DFT results

TiS3 (P21/m) (-0.75% biaxial strain in the (001) plane) was studied in PBE+D3(BJ), where its distance from Ti to its farthest first-shell neighbor equals 2.594 Å and its strain perpendicular to the (001) plane equals 0.308 %.

Within r2SCAN+D3(BJ), TiOCl (titanium(III) oxychloride) (Pmmn) (-1.5% biaxial strain parallel to (001)) is found to have a distance from Ti to its farthest first-shell neighbor of 2.072 Å and a strain perpendicular to the (001) plane of 1.723 %.

Ti2TaNbSi2Ge2 (Pmm2) was studied in DFT (PBE), where its distance from Ti to its farthest first-shell neighbor equals 3.070 Å.

Within PBE+D3(BJ), TiReS2Se2 (Pm) (+1% biaxial strain in the (001) plane) is found to have a distance from Ti to its farthest first-shell neighbor of 2.561 Å and a strain perpendicular to the (001) plane of -0.744 %.

Within r2SCAN meta-GGA, Ti2MoN3 (Immm) (under an applied pressure of 8 GPa) is found to have a distance from Ti to its farthest first-shell neighbor of 2.122 Å and a (V − V0)/V0 of -2.403 %.

Within DFT (PBE), HfZr2TiSi4 (Pm) (+3% biaxial strain parallel to (001)) is found to have a distance from Ti to its farthest first-shell neighbor of 2.878 Å and a strain perpendicular to the (001) plane of -2.352 %.

Within DFT (PBEsol), C54 TiSi2 (Fddd) (+1% biaxial strain in the (001) plane) is found to have a distance from Ti to its farthest first-shell neighbor of 2.775 Å and a strain perpendicular to the (001) plane of -0.302 %.

Within DFT (PBEsol), Hf2TiNb2N5 (Immm) (+2.25% biaxial strain parallel to (010)) is found to have a distance from Ti to its farthest first-shell neighbor of 2.195 Å and a strain perpendicular to the (010) plane of -0.788 %.

HfTiO4 (Pmn21) (+2.25% biaxial strain in the (001) plane) was studied in DFT (PBEsol), where its distance from Ti to its farthest first-shell neighbor equals 2.028 Å and its strain perpendicular to the (001) plane equals -3.570 %.

Within DFT (PBEsol), HfTiSi2 (P2_1/m) (+1.6% biaxial strain parallel to (001)) is found to have a distance from Ti to its farthest first-shell neighbor of 2.838 Å and a strain perpendicular to the (001) plane of -1.320 %.

Within r2SCAN meta-GGA, Ti2V2Si3Ge (Pm) (uniaxial strain ε = +1.2% along [100]) is found to have a distance from Ti to its farthest first-shell neighbor of 2.814 Å and a mean lateral strain ε_lat of -0.301 %.

Within r2SCAN meta-GGA, ZrTi3Si3Ge (Pm) (+1.2% biaxial strain parallel to (001)) is found to have a distance from Ti to its farthest first-shell neighbor of 2.923 Å and a strain perpendicular to the (001) plane of -1.039 %.